{"formula": "zinc-blende GeSi", "sg": "F-43m", "case": "interstitial F", "xc": "HSE06", "(1-/1+) defect level above the top of the valence band [eV]": 0.38, "(1-/1+) defect level below the bottom of the conduction band [eV]": 0.72}
{"formula": "AgInS2(101) (I-42d) on MgGeP2(101) (I-42d)", "xc": "r2SCAN+rVV10", "W_sep [J m⁻²]": 1.04, "interface dipole Δ [eV]": 0.84}
{"formula": "Pd5Au2", "sg": "C2/c", "xc": "r2SCAN", "Vzz at the Au nucleus [×10²¹ V/m²]": -0.65, "asymmetry parameter of the electric field gradient at Au": 0.97, "magnitude of the Au quadrupole coupling constant [MHz]": 8.56, "highest Au NQR frequency [MHz]": 4.90}
{"formula": "FeTaO4", "sg": "C2/m", "xc": "r2SCAN", "molecular-field ordering temperature [K]": 405}